DFT results

Crystal  Space group  Functional  Remark  Formation energy [eV per atom]
Ru2MoAl7Co  Cm, No. 8  AM05  doubtful: it includes the strain energy of another functional's geometry  -0.38
Gd6TaO12  R-3, No. 148  r2SCAN  doubtful: it includes the strain energy of another functional's geometry  -3.61
MgY2Pd3  P4/mmm, No. 123  PBEsol  -  -0.80
Sr4Ru2CoNiSi4  Aem2, No. 39  PBEsol  -  -0.55
NbZn2Ge  P4/mmm, No. 123  RPA@r²SCAN  doubtful: it includes the strain energy of another functional's geometry  -0.12
Hg2Cd2S3Te  Cm, No. 8  r2SCAN  -  -0.43
Mn4Rh4Ir3RuSi4  P-43m, No. 215  HSE06  doubtful: it includes the strain energy of another functional's geometry  -0.80
Al7PAs4Sb2  R3m, No. 160  BEEF-vdW  -  -0.37
Au3AgIn3Sb2  C2221  r²SCAN+SOC  doubtful: it includes the strain energy of another functional's geometry  -0.14
Y3PtCd2  P-3m1, No. 164  TM  doubtful: it includes the strain energy of another functional's geometry  -0.56
MgTaOs2  P4/mmm  HSE06  -  -0.25
CI3F3Si  C2/m, No. 12  SevenNet-l3i5+D3(BJ) (machine-learned potential)  doubtful: it relaxed to a cell whose proportions differ from the given one's by over 8%  -1.14
PbMoSe3Te  Pm  r²SCAN+rVV10  -  -0.21
KCd2Hg2P3  R-3m  PET-MAD-S 1.6 (machine-learned potential)  -  -0.18
FeCo2Ni2Pt  Cm  r2SCAN  -  -0.12
SrGe5Te6  C2/m, No. 12  r2SCAN  -  -0.28
Cs4InCuAs2  C2/m, No. 12  PET-OMAD-S (machine-learned potential)  -  -0.22
Co7Au  Fm-3m  SevenNet-0 (machine-learned potential)  -  0.14
Ti6CrCo5  Cmmm, No. 65  r2SCAN  -  -0.34
In5As2Sb3  R-3m, No. 166  PET-OMAD-S (machine-learned potential)  -  -0.02
AuS2I  C222_1, No. 20  PET-OMat-S+D3(BJ) (machine-learned potential)  -  -0.15
Ba2Al2O5  P4/mmm, No. 123  TM  -  -2.90
Ta2MnRu  P4/mmm, No. 123  r2SCAN  -  -0.26
Hf3PtS6Se2  C2/m, No. 12  rev-vdW-DF2  -  -1.27